First-principles data

Calculations on a (10-10)-oriented hexagonal diamond Sn surface (space group P63/mmc, No. 194) (8.0 Å thick hydrogen-passivated film) with DFT (LDA) yield an E_vac − E_CBM of 3.98 eV.
Calculations on a (10-10)-oriented HgTe surface (space group P3221, No. 154) (13.7 Å slab) with DFT-PBE yield an E_vac − E_CBM of 4.07 eV. Experimentally, HgTe (F-43m) has an electron affinity of 5.5 eV.
Calculations on a (100) film of BaHCl (about 9 Å thick, with Sr for the outermost Ba) with DFT-PBEsol yield an E_vac − E_CBM of 1.68 eV.
Calculations on a nanosheet of GaNbS2Se2 (space group Pm, No. 6) (layer number N = 1) with DFT-PBE (remark: doubtful) yield an E_vac − E_CBM of 5.34 eV.
Calculations on a (100)-oriented ZrO2 surface (space group P42/nmc, No. 137) (7.2 Å slab) with HSE06@PBE yield an E_vac − E_CBM of 1.71 eV. In the lab, ZrO2 (phase not stated) shows an electron affinity of 2.4 eV.
Calculations on a sheet of InGaSeTe with DFT-PBE (remark: doubtful) yield an E_vac − E_CBM of 3.89 eV.
With DFT-r2SCAN, we obtain for a (11-20)-oriented ordered In0.2Ga0.4Al0.4Sb surface (space group R3m, No. 160) (6.7 Å slab) an E_vac − E_CBM of 4.62 eV.
With HSE06@PBE, we obtain for a (100)-oriented ZnSnO3 surface (space group C2/m, No. 12) (19.0 Å slab) an E_vac − E_CBM of 5.32 eV.
With revTPSS, we obtain for a nanosheet of GeBi2Se2Te2 (space group R3m, No. 160) (layer number N = 1) (remark: doubtful) an E_vac − E_CBM of 4.20 eV.
Calculations on a (010)-oriented Li2ZnGeO4 surface (space group C2/m, No. 12) (4.4 Å slab) with DFT-PBEsol yield an E_vac − E_CBM of 3.82 eV.
Calculations on a nanosheet of ordered Bi3SbSe5.5S0.5 with HSE06@PBE yield an E_vac − E_CBM of 4.77 eV.
With DFT (LDA), we obtain for a nanosheet of α-SnO (layer number N = 1) an E_vac − E_CBM of 2.81 eV. As measured, SnO (P4/nmm) has an electron affinity of 3.8 eV (printed film about 4 nm thick, UPS).
With DFT-PBEsol, we obtain for a (110)-oriented HfNiSi surface (space group F-43m, No. 216) (8.1 Å slab) an E_vac − E_CBM of 3.95 eV.
Calculations on a (110)-oriented zinc-blende HfC surface (7.1 Å slab) with HSE06@PBE yield an E_vac − E_CBM of 2.69 eV.
With LAK, we obtain for a (010)-oriented Ta2O5 surface (space group Cmmm, No. 65) (13.1 Å slab) an E_vac − E_CBM of 4.32 eV. Measurements on Ta2O5 (phase not stated) find an electron affinity of 3.2 eV.
Calculations on the (10-10) surface of wurtzite AlAs (space group P63mc) (17.4 Å film) with DFT-PBEsol yield an E_vac − E_CBM of 3.88 eV. Experimentally, AlAs (F-43m) has an electron affinity of 3.5 eV (approximate value).